BeInF$_3$ (space group Pnma, orthorhombic) was studied in r²SCAN shifted to the HSE06 gap, where its n (E ∥ a, λ = 589 nm) equals 1.99, its refractive index along the b axis at 589 nm equals 1.76 and its refractive index along the c axis at 589 nm equals 2.14.
SrHo2S4 (space group Pnma) was studied in r²SCAN shifted to the HSE06 gap, where its n (E ∥ a, λ = 589 nm) equals 2.41, its refractive index along the b axis at 589 nm equals 2.48 and its refractive index along the c axis at 589 nm equals 2.46.
Tl$_2$DyScS$_4$ (space group P2/m, monoclinic) was studied in r²SCAN shifted to the HSE06 gap, where its refractive index at 589 nm in a direction 3° from the a axis equals 2.81, its refractive index along the b axis at 589 nm equals 2.82 and its RI at 589 nm (close to the ab-plane normal) equals 2.95.
calcium carbonate (space group Pnma, orthorhombic) was studied in r²SCAN shifted to the HSE06 gap, where its n (E ∥ a, λ = 589 nm) equals 1.56, its refractive index along the b axis at 589 nm equals 1.68 and its refractive index along the c axis at 589 nm equals 1.63. Measurements on CaCO3 (Pnma) find a refractive index of 1.632 (aragonite, at 589 nm, mean over directions) and a refractive index of 1.63 (aragonite, at 589 nm, average over directions).
Within r²SCAN+rVV10 shifted to the HSE06 gap, AuInSe$_2$ (space group P4$_2$/m, tetragonal) is found to have a n$_o$(589 nm) of 2.63 and a refractive index along the c axis at 589 nm of 2.66.
Na$_4$Ca$_2$SnP$_4$ (space group Cc, monoclinic) was studied in r²SCAN+rVV10 shifted to the HSE06 gap, where its refractive index at 589 nm in a direction 3° from the a axis equals 2.84, its refractive index along the b axis at 589 nm equals 2.91 and its RI at 589 nm (close to the ab-plane normal) equals 2.92.
Cs$_3$Ce$_2$AcSe$_6$ (space group C2/m, monoclinic) was studied in r²SCAN+rVV10 shifted to the HSE06 gap, where its index of refraction at 589 nm for light polarized perpendicular to the ab-plane equals 2.05, its n (E ∥ a, λ = 589 nm) equals 2.12 and its refractive index along the b axis at 589 nm equals 2.12.
Within r²SCAN shifted to the HSE06 gap, tantalum(V) oxide (space group Cmcm, orthorhombic) is found to have a n (E ∥ a, λ = 589 nm) of 2.00, a refractive index along the b axis at 589 nm of 2.10 and a refractive index along the c axis at 589 nm of 2.06. Measurements on Ta2O5 (phase not stated) find a refractive index of 2.28 (at 400 nm).
Within r²SCAN+rVV10 shifted to the HSE06 gap, BiSbTe3 (space group R3m) is found to have a n$_o$(589 nm) of 6.34 and a refractive index along the c axis at 589 nm of 8.18.
Within r²SCAN shifted to the HSE06 gap, SrBi$_3$CuS$_6$ (space group Pmc2$_1$, orthorhombic) is found to have a n (E ∥ a, λ = 589 nm) of 3.58, a refractive index along the b axis at 589 nm of 3.87 and a refractive index along the c axis at 589 nm of 3.42.
K$_2$CuAuCl$_6$ (space group I4/mmm, tetragonal) was studied in r²SCAN+rVV10 shifted to the HSE06 gap, where its n$_o$(589 nm) equals 0.75 and its refractive index along the c axis at 589 nm equals 2.34.
Within r²SCAN shifted to the HSE06 gap + spin-orbit coupling, matlockite-type CaIF is found to have a n$_o$(589 nm) of 1.99 and a refractive index along the c axis at 589 nm of 1.88.
Ca$_3$PbF$_2$ (space group Cmcm, orthorhombic) was studied in r²SCAN shifted to the HSE06 gap, where its n (E ∥ a, λ = 589 nm) equals 2.55, its refractive index along the b axis at 589 nm equals 4.09 and its refractive index along the c axis at 589 nm equals 4.13.
Within r²SCAN+U shifted to the HSE06 gap, cobalt sulphate (space group P3$_1$21, trigonal) is found to have a n$_o$(589 nm) of 1.64 and a refractive index along the c axis at 589 nm of 1.66.
FeCm3O6 (space group Cmc21) was studied in r²SCAN+U shifted to the HSE06 gap, where its n (E ∥ a, λ = 589 nm) equals 2.18, its refractive index along the b axis at 589 nm equals 2.16 and its refractive index along the c axis at 589 nm equals 2.24.
Na$_2$Er$_2$HfS$_6$ (space group C2/m, monoclinic) was studied in r²SCAN shifted to the HSE06 gap, where its index of refraction at 589 nm for light polarized perpendicular to the ab-plane equals 2.27, its n (E ∥ a, λ = 589 nm) equals 2.49 and its refractive index along the b axis at 589 nm equals 2.51.
Within r²SCAN shifted to the HSE06 gap, KSi$_2$N$_3$ (space group Cmc2$_1$, orthorhombic) is found to have a n (E ∥ a, λ = 589 nm) of 2.09, a refractive index along the b axis at 589 nm of 1.99 and a refractive index along the c axis at 589 nm of 2.00.
CsMnTiS$_3$ (space group P-1, triclinic) was studied in r²SCAN shifted to the HSE06 gap, where its refractive index at 589 nm nearly normal to the ac plane equals 2.28, its refractive index at 589 nm in a direction 12° from the a axis equals 2.67 and its RI at 589 nm (close to the ab-plane normal) equals 3.31.
ZnAl$_2$Te$_3$Se (space group P1, triclinic) was studied in r²SCAN+rVV10 shifted to the HSE06 gap, where its 589 nm refractive index along an indicatrix axis inclined at 42° to b equals 2.85, its refractive index at 589 nm in a direction 33° from the a axis equals 2.87 and its RI at 589 nm (52° from the c axis) equals 2.91.
Ba$_2$NiN$_2$ (space group I4/mmm, tetragonal) was studied in r²SCAN shifted to the HSE06 gap, where its n$_o$(589 nm) equals 3.07 and its refractive index along the c axis at 589 nm equals 3.44.
Within r²SCAN shifted to the HSE06 gap, Ca3Ga2N4 (space group C2/m) is found to have a RI at 589 nm (16° from the c axis) of 2.32, a refractive index along the b axis at 589 nm of 2.47 and a refractive index at 589 nm in a direction 57° from the a axis of 2.61.
Within r²SCAN shifted to the HSE06 gap, thallium tetracyanoborate (space group I4$_1$/a, tetragonal) is found to have a n$_o$(589 nm) of 1.74 and a refractive index along the c axis at 589 nm of 1.72.
Within r²SCAN+U shifted to the HSE06 gap, K$_2$Fe$_2$O(AsO$_4$)$_2$ (space group Pnma, orthorhombic) is found to have a n (E ∥ a, λ = 589 nm) of 1.87, a refractive index along the b axis at 589 nm of 1.85 and a refractive index along the c axis at 589 nm of 1.80.
Ag$_2$HgSnS$_4$ (space group I-42m, tetragonal) was studied in r²SCAN+rVV10 shifted to the HSE06 gap, where its n$_o$(589 nm) equals 2.73 and its refractive index along the c axis at 589 nm equals 2.92.
Within r²SCAN+rVV10 shifted to the HSE06 gap, HgCdTe2 (space group Pnma) is found to have a n (E ∥ a, λ = 589 nm) of 3.51, a refractive index along the b axis at 589 nm of 3.41 and a refractive index along the c axis at 589 nm of 3.03.
Within r²SCAN shifted to the HSE06 gap, Li$_6$Gd$_2$UN$_6$ (space group P-31m, trigonal) is found to have a n$_o$(589 nm) of 2.74 and a refractive index along the c axis at 589 nm of 2.45.
Within r²SCAN shifted to the HSE06 gap, Ca$_2$OTe (space group P4/nmm, tetragonal) is found to have a n$_o$(589 nm) of 2.41 and a refractive index along the c axis at 589 nm of 2.29.
Na$_2$Rh$_2$NpS$_6$ (space group C2/m, monoclinic) was studied in r²SCAN shifted to the HSE06 gap, where its index of refraction at 589 nm for light polarized perpendicular to the ab-plane equals 2.64, its refractive index at 589 nm nearly normal to the ac plane equals 3.20 and its refractive index at 589 nm in a direction 5° from the a axis equals 3.22.
C12H17ClFNO (space group P21) was studied in r²SCAN+rVV10 shifted to the HSE06 gap, where its RI at 589 nm (46° from the c axis) equals 1.61, its refractive index along the b axis at 589 nm equals 1.73 and its refractive index at 589 nm in a direction 40° from the a axis equals 1.77.
Within r²SCAN+rVV10 shifted to the HSE06 gap, C$_{14}$H$_{17}$FO$_4$ (space group P-1, triclinic) is found to have a RI at 589 nm (31° from the c axis) of 1.56, a refractive index at 589 nm in a direction 38° from the a axis of 1.74 and a 589 nm refractive index along an indicatrix axis inclined at 51° to b of 1.79.
K4ZnU3N8 (space group R-3m) was studied in r²SCAN shifted to the HSE06 gap, where its n$_o$(589 nm) equals 2.85 and its refractive index along the c axis at 589 nm equals 2.22.
Within r²SCAN+U shifted to the HSE06 gap, FeGeMoO6 (space group P42nm) is found to have a n$_o$(589 nm) of 2.69 and a refractive index along the c axis at 589 nm of 2.83.